DFT results

| Formula | Symmetry | Theory | Remark | E_f [eV/atom] | expt. |
|---|---|---|---|---|---|
| trigonal Bi2Pb4O9 | P-3m1 | MACE-MPA-0 (machine-learned potential) | - | -1.06 | - |
| tetragonal SnHfSr3O7 | I4mm | PBEsol | - | -2.90 | - |
| orthorhombic HfNb3O8 | Immm | PBE | doubtful: it includes the strain energy of another functional's geometry | -2.67 | - |
| monoclinic VWO4 | P2/m | r2SCAN | doubtful: it includes the strain energy of another functional's geometry | -2.40 | - |
| tetragonal SnPdCu6 | P4/mmm | SevenNet-l3i5 (machine-learned potential) | - | -0.03 | - |
| trigonal WSnS2Se2 | P3m1 | MACE-MPA-0 (machine-learned potential) | doubtful: it includes the strain energy of another functional's geometry | -0.26 | - |
| cubic TiSnBa2O6 | Fm-3m | r2SCAN | - | -2.98 | - |
| tetragonal Ti2SnPb3O9 | P4/mmm | r2SCAN | - | -2.26 | - |
| tetragonal Li2Si2O5 | I41/a | PBEsol | - | -2.61 | Li2Si2O5 (phase not stated): formation enthalpy = -586.8 kcal/mol (single crystal, 298 K) |
| trigonal Ti2Cr2Zn2O9 | P-3c1 | PBE+U | - | -2.61 | - |
| orthorhombic ScGe2BiO6 | Amm2 | SevenNet-0 (machine-learned potential) | - | -1.58 | - |
| cubic GaCd3N | Pm-3m | PET-OMat-S (machine-learned potential) | - | 0.45 | - |